First-principles data

Al2GaP3 (#119), +2% biaxial strain in the (100) plane, other dimensions held by GFN1-xTB (tight binding) → E(ε) − E(0) 8.676 meV/atom, average in-plane stress (tensile positive) 3.056 GPa
Cu9Ni (#187), -2% uniaxial strain along [11-20] by GGA-PBEsol → DOS near EF (about ±0.2 eV) 0.399 states/eV per atom, maximum site-projected spin moment 0.032 μ_B, σ_uniaxial (tensile > 0) -4.925 GPa